We ran r2SCAN meta-GGA on orthorhombic Ti3In(001) (Pmmn) (d_slab = 10.5 Å) and found that its surface energy is 1.68 J/m2.
We ran HSE06 hybrid DFT on monoclinic Ba2GeNAs (P21/m) and found that its atomic volume is 26.8 Å³/atom.
We ran vdW-DF3-opt2 on Sr2CaAu2 (P4/mbm) and found that its density of states N(E) averaged over approximately EF ± 0.4 eV is 0.598 states/eV per atom.
When N substituting for S (next to 3 Mo) in WMoS2Te2 (R3m) (1 in 8) is calculated with GGA-PBEsol (remark: doubtful: the moment doesn't fit the electron count, so bands are partly filled on this k-mesh), the total spin moment ms of the cell is 0.557 μB and the maximum local spin moment is 0.126 μB.
When monoclinic Cd2AlGaBi2Te2 (Pm) is calculated with r2SCAN meta-GGA, the mixing enthalpy with respect to R3m CdGaBiTe and R3m CdAlBiTe is 1.210 meV atom⁻¹.
We ran HSE06+BSE on chalcopyrite CuBSe2(110) (I-42d) (d_slab = 3.7 Å) and found that its binding energy of the first direct exciton is 1.268 eV and its energy of the lowest optically active exciton is 1.873 eV.
When P substituting for As in SrFe2NAs (Cmcm) (1 in 6) is calculated with r2SCAN meta-GGA (remark: doubtful: the cells may be in different spin or electronic states, so their differences needn't come from the stated change), the substitution energy is -4.53 eV.
When a Si-on-Al substitution in orthorhombic Ru3Al2B2 (Cmmm) (sublattice concentration 1/10) is calculated with MS-B86bl (remark: doubtful: it includes the strain energy of another functional's geometry), the substitution energy is 0.55 eV.
When a neutral vacant O site (site 1 of 6) in orthorhombic Ta2NbVO10 (Amm2) (28-atom supercell, elemental reference states) is calculated with r2SCAN meta-GGA, the formation enthalpy is 4.03 eV.
When neutral antisite Nb on the Ta sublattice in hexagonal Ta2Nb4CN5 (P-6m2) (48-atom supercell, elemental reference states) is calculated with PET-OMat-S (machine-learned potential), the formation enthalpy is 0.12 eV.
When the (0001) surface of Ag6Al (R-3) (11.6 Å film) is calculated with DFT-LDA, the work function φ is 4.79 eV.
We ran r2SCAN meta-GGA on hexagonal CaYPt4Sn2(11-20) (P-6m2) (d_slab = 11.3 Å) and found that its density of states N(E) averaged over approximately EF ± 0.2 eV is 0.485 states/eV per atom.